Computed values

## Rb2CaThO4 (space group P2/m)
DFT (r2SCAN) results
ε(0): 13

## Al3GaP3Sb (space group Pmm2)
DFT-PBEsol results
remark: doubtful
ε(0): 12

## calcium hexafluoroplumbate(IV) (space group Fm-3m), at 4 GPa
BLYP results
ε(0): 6

## PbAuNaTe2 (space group P2/c)
DFT (r2SCAN) results
ε(0): 20

## α-PbO2-type tin(IV) oxide, +0.8% biaxial strain in the (001) plane
DFT-PBEsol results
remark: doubtful
ε(0): 13
measured: unstrained SnO2 (cassiterite, P42/mnm): static permittivity = 14 (natural mineral, dielectric-liquid separation method)

## SrBe2P2 (space group P-3m1)
DFT-PBEsol results
remark: doubtful
ε(0): 16

## Mg3CaH4P4 (space group P2)
DFT-PBEsol results
ε(0): 12

## Na3AgCl3Br (space group Pm-3m)
DFT (r2SCAN) results
ε(0): 8

## HfSrF6 (space group Fm-3m), on the lattice of CaHfF6
DFT (r2SCAN) results
ε(0): 7

## Sn2RbCsO3 (space group C2)
DFT-PBEsol results
ε(0): 9

## SrBa2SO6 (space group Fm-3m)
DFT-PBEsol results
ε(0): 16

## ordered LiCl0.5Br0.5 (space group R-3m)
DFT-PBEsol results
ε(0): 12

## GaCu2ScO4 (space group P-3m1)
DFT-PBEsol results
ε(0): 12

## silicon(IV) selenide (space group P3221)
DFT (r2SCAN) results
ε(0): 9

## SrLu2Se4 (space group Fd-3m)
DFT (r2SCAN) results
ε(0): 12

## GaMg2AgS4 (space group I-42m)
r²SCAN+D4 results
ε(0): 7

## AgCNS (space group R3m), +0.5% uniaxial strain along [1-100]
DFT (r2SCAN) results
ε(0): 6

## K2MgGeO4 (space group I-4)
r²SCAN+D3(BJ)-ATM results
ε(0): 8

## PbBaSO6 (space group P312)
DFT (r2SCAN) results
ε(0): 15

## KNaMg2P2 (space group P4mm)
r²SCAN+D3(BJ) results
ε(0): 13

## BaSrH3Br (space group C2/m)
DFT-PBEsol results
ε(0): 11

## SnBaLi2O4 (space group I-42m), on the lattice of Li2BaGeO4
DFT (r2SCAN) results
ε(0): 9

## ZrF4 (space group Fdd2)
DFT (r2SCAN) results
ε(0): 9

## cadmium orthogermanate (space group I-42m)
DFT-PBEsol results
ε(0): 9